First-principles data

Q: What does WC give for Sc2PN in P4/mmm (remark: doubtful: it includes the strain energy of another functional's geometry)?
A: The mixing energy relative to ScN and ScP in the Fm-3m structure is 407.7 meV/atom.